Calculated properties

At the r2SCAN+rVV10 level, Hf0.5Zr0.5O2 in the orthorhombic Pbcn structure with 3.12% Te substitution on the cation sublattice (fully relaxed, single Zr16Hf15TeO64 SQS) shows an average QTAIM atomic charge of Te of 2.50 e, an average QTAIM atomic charge of Hf of 2.74 e, an average QTAIM atomic charge of Zr of 2.70 e and an average QTAIM atomic charge of O of -1.36 e.

At the r2SCAN+rVV10 level, HfO2 in the orthorhombic Pbcn structure with 6.25% Te substitution on the cation sublattice (fully relaxed, single Hf30Te2O64 SQS) shows an average QTAIM atomic charge of Te of 2.50 e, an average QTAIM atomic charge of Hf of 2.74 e and an average QTAIM atomic charge of O of -1.36 e.

At the r2SCAN+rVV10 level, monoclinic Hf0.5Zr0.5O2 (P21/c) alloyed with Te at 12.5% of the metal sites (fully relaxed, single Hf14Zr14Te4O64 SQS) shows an average QTAIM atomic charge of Te of 2.49 e, an average QTAIM atomic charge of Hf of 2.72 e, an average QTAIM atomic charge of Zr of 2.69 e and an average QTAIM atomic charge of O of -1.34 e.

At the r2SCAN+rVV10 level, HfO2 in the orthorhombic Pbcn structure with 12.5% Te substitution on the cation sublattice (fully relaxed, single Hf28Te4O64 SQS) shows an average QTAIM atomic charge of Te of 2.49 e, an average QTAIM atomic charge of Hf of 2.74 e and an average QTAIM atomic charge of O of -1.35 e.